First-principles data

DFT (PBEsol) run on molybdenum digermanide (MoGe2) (space group Pnma), (001) face, 17.1 Å film finished: workfunction = 4.00 eV
DFT (PBEsol) run on CoRuGeSi (100) surface (space group P21), 9.2 Å film (remark: doubtful) finished: workfunction = 4.37 eV
DFT (PBE) run on ordered GeTe0.5S0.5Se, neutral S_Ge defect (next to 2 S and 4 Se) in a sheet, 36-atom cell finished: workfunction = 5.29 eV
DFT-LDA run on Ni3Pt2, (100) thin film, about 8 Å thick ({211} on the underlying cubic axes), with Pd for the outermost Pt finished: workfunction = 5.20 eV
DFT (PBEsol) run on NiCo2Mo2Si4 (11-20) surface (space group P3m1), 5.6 Å film finished: workfunction = 4.58 eV
DFT-LDA run on NbSe2 (space group P63/mmc), sheet, 4 layers (remark: doubtful) finished: workfunction = 5.83 eV
PBE+D3(BJ) run on WTeSe (space group Pm), atomically thin sheet, 3 layers (remark: doubtful) finished: workfunction = 4.59 eV
DFT (PBE) run on Heusler AlFe2Cr (110) surface, 5.9 Å film (remark: doubtful) finished: workfunction = 4.64 eV
DFT (PBEsol) run on VTiTa2C4 (010) surface (space group C2/m), 4.6 Å film finished: workfunction = 4.12 eV
AM05 run on W3Nb2 (110) surface (space group C2/m), 12.8 Å film finished: workfunction = 3.85 eV
DFT (PBE) run on CoWP (space group Pnma), (010) surface, 3.8 Å film finished: workfunction = 4.53 eV
DFT-LDA run on MnP-type WP (space group Pnma), (100) surface, 8.5 Å film finished: workfunction = 5.16 eV
PBEsol+D3(BJ) run on InBi2SbTe6, neutral V_Te defect (site 6 of 6) in a sheet, 20-atom cell (remark: doubtful) finished: workfunction = 4.82 eV
DFT (PBE) run on sudburyite (PdSb) (space group P63/mmc), (10-10) surface, 10.6 Å film finished: workfunction = 4.53 eV
DFT (PBEsol) run on TiVO4 (010) surface (space group Cmmm), 13.0 Å film finished: workfunction = 5.31 eV
DFT (r2SCAN) run on fcc titanium (110) surface, 14.3 Å film finished: workfunction = 3.28 eV; vs observed: Ti (P63/mmc): work function = 4.16 eV (thermionic)
DFT (PBE) run on lithium aluminide (LiAl), (110) thin film, about 11 Å thick, with Ag for the outermost Li finished: workfunction = 4.48 eV
DFT (PBEsol) run on silicon carbide (SiC) (space group R-3m), (11-20) face, 10.8 Å film finished: workfunction = 4.87 eV; vs observed: SiC (6H, P63mc): work function = 4.7 eV (300 K, n-type)
DFT (PBEsol) run on D019 Ir3W (0001) surface, 4.4 Å film finished: workfunction = 5.32 eV
DFT (PBEsol) run on MoW2Si6 (100) surface (space group C2/m), 7.8 Å film finished: workfunction = 4.53 eV
DFT (r2SCAN) run on ruthenium (Ru), (10-10) face, 4.7 Å film finished: workfunction = 4.91 eV; vs observed: work function = 4.6 eV (single crystal, (10-10) face, recommended from several methods)
PW91 run on TaZrC2 (110) surface (space group P4/mmm), 9.2 Å film finished: workfunction = 3.48 eV
optB86b-vdW run on CoCuAl3 (space group P3m1), (11-20) surface, 4.0 Å film finished: workfunction = 4.64 eV
LAK run on fcc Yb (space group Fm-3m), (001) surface, 10.7 Å film finished: workfunction = 2.66 eV; vs observed: Yb (Fm-3m): work function = 2.6 eV